First-principles data

crystal, system, theory, remark, shortest distance from Al to F [Å], mean change in the bond vectors far from the dopants [Å]
a free-standing (-111) film of 6 cation layers cut from monoclinic (P21/c) HfO2, "bare, doped with 1 Al for Hf and 1 F for O per 44 Å² cell, dopants in the outermost cation layer", r2SCAN+rVV10, not checked against measurements, 3.04, 0.02